Computed values

According to HSE06 on r2SCAN geometries, an O atom (bonded to 1 In and 3 Zn; to 2 In and 2 Zn without the defect; 2.68 Å from the defect) at an O vacancy (charge +2; the missing O was bonded to 4 Zn; nearest metals Zn at 1.5 Å, Zn at 1.9 Å, Zn at 2.8 Å, Zn at 2.9 Å and Zn at 3.0 Å) in amorphous In-Zn oxide (In:Zn = 1:3) (remark: such values missed their lab check; a learned potential made the glass; includes a lasting rearrangement of the glass) has a ¹⁷O quadrupole coupling C_Q (eQV_zz/h) of -3.10 MHz. At the DFT-r2SCAN level, an O atom (bonded to 2 In and 2 Zn; 3.70 Å from the defect) at interstitial H (charge -1; as H on metal; nearest metals Zn at 1.6 Å, Zn at 2.2 Å, Zn at 2.7 Å, In at 2.8 Å and Zn at 3.0 Å) in amorphous oxide of In and Zn in the atomic ratio 2:1 (remark: not checked against measurements; a learned potential made the glass; usually not the lowest form at this charge; includes a lasting rearrangement of the glass; without the cell's charged background, about 0.2 eV higher per unit of positive charge; with the core hole its sign may differ) shows an initial-state ΔBE(O 1s) vs. the O mean in the defect-free film of 0.31 eV and an initial-state oxygen 1s core-electron binding energy minus that of the same atom without the defect of 0.02 eV. According to DFT-PBEsol, Ti-vacancy-assisted migration of Ti-site Cr in hcp Ti (path: the lowest for long-range travel within one plane) has a barrier height for migration of 0.51 eV. At the r2SCAN ΔSCF level, an In atom (neighbours O at 2.12, 2.18, 2.21, 2.23, 2.24 and 2.31 Å; nearest metal Ga at 3.11 Å) in amorphous phase of In-Ga-Zn-O with 2:1:2 cation stoichiometry (pristine structure from quench run 6) (remark: not checked against measurements; a learned potential made the glass) shows a core-electron binding energy shift ΔCEBE of In 3d from the In mean in the defect-free film of 0.15 eV.